DFT results

BeZnS$_{2}$ in R3m, #160 (+1% biaxial strain in the (0001) plane) was studied in HSE06+D3(BJ), where its computed band gap E$_{g}$ equals 3.94 eV.